formula; space group; theory; result
ScZr2Au3; Cmmm; DFT (r2SCAN); "average Bader volume per Sc atom 10.9 Å^3; average Bader volume per Zr atom 15.1 Å^3; average Bader volume per Au atom 26.0 Å^3"
Mg5CuAu6; Immm; DFT (r2SCAN); "average Bader volume per Mg atom 5.6 Å^3; average Bader volume per Cu atom 12.2 Å^3; average Bader volume per Au atom 27.1 Å^3"
C30H28F4N12O6; No. 2; r²SCAN+rVV10; "average Bader volume per C atom 8.8 Å^3; average Bader volume per H atom 5.4 Å^3; average Bader volume per O atom 17.3 Å^3; average Bader volume per N atom 13.2 Å^3; average Bader volume per F atom 15.6 Å^3"
Rb2LiSb; Cmcm; r²SCAN+rVV10; "average Bader volume per Rb atom 33.8 Å^3; average Bader volume per Li atom 5.2 Å^3; average Bader volume per Sb atom 81.7 Å^3"
C10H6Br2O2S3; P-1; r²SCAN+rVV10; "average Bader volume per C atom 10.1 Å^3; average Bader volume per H atom 6.0 Å^3; average Bader volume per O atom 18.3 Å^3; average Bader volume per S atom 18.7 Å^3; average Bader volume per Br atom 35.2 Å^3"
C13H15F3N2OS; No. 4; r²SCAN+rVV10; "average Bader volume per C atom 9.3 Å^3; average Bader volume per H atom 6.4 Å^3; average Bader volume per O atom 18.5 Å^3; average Bader volume per N atom 17.0 Å^3; average Bader volume per S atom 15.4 Å^3; average Bader volume per F atom 15.2 Å^3"
PdLa4Te3; No. 65; r²SCAN+rVV10; "average Bader volume per La atom 24.5 Å^3; average Bader volume per Pd atom 36.3 Å^3; average Bader volume per Te atom 42.0 Å^3"
La6Sn2TeSe3; C2/m; r²SCAN+rVV10; "average Bader volume per La atom 24.4 Å^3; average Bader volume per Sn atom 43.1 Å^3; average Bader volume per Te atom 41.8 Å^3; average Bader volume per Se atom 34.9 Å^3"
MoTaTe4; No. 31; r²SCAN+rVV10; "average Bader volume per Ta atom 15.1 Å^3; average Bader volume per Mo atom 16.2 Å^3; average Bader volume per Te atom 31.3 Å^3"
Rb2Pd3Se4; Fddd; r²SCAN+rVV10; "average Bader volume per Rb atom 27.8 Å^3; average Bader volume per Pd atom 20.3 Å^3; average Bader volume per Se atom 29.9 Å^3"
Na2RbTe4; No. 15; r²SCAN+rVV10; "average Bader volume per Rb atom 29.8 Å^3; average Bader volume per Na atom 9.8 Å^3; average Bader volume per Te atom 45.2 Å^3"
SrTcH9; P63/mmc; DFT (r2SCAN); "average Bader volume per Sr atom 18.5 Å^3; average Bader volume per Tc atom 12.6 Å^3; average Bader volume per H atom 7.6 Å^3"
Al3Rh2Y; No. 191; DFT (r2SCAN); "average Bader volume per Y atom 16.0 Å^3; average Bader volume per Rh atom 28.1 Å^3; average Bader volume per Al atom 9.9 Å^3"
MgInAlO4; P4122; DFT (r2SCAN); "average Bader volume per Mg atom 4.5 Å^3; average Bader volume per In atom 11.0 Å^3; average Bader volume per Al atom 3.8 Å^3; average Bader volume per O atom 14.1 Å^3"
MoNb2Mg2O8; No. 15; r²SCAN+U; "average Bader volume per Mg atom 4.8 Å^3; average Bader volume per Nb atom 9.7 Å^3; average Bader volume per Mo atom 12.3 Å^3; average Bader volume per O atom 13.4 Å^3"
AlOCl; Pmmn; r²SCAN+rVV10; "average Bader volume per Al atom 3.5 Å^3; average Bader volume per O atom 12.9 Å^3; average Bader volume per Cl atom 27.8 Å^3"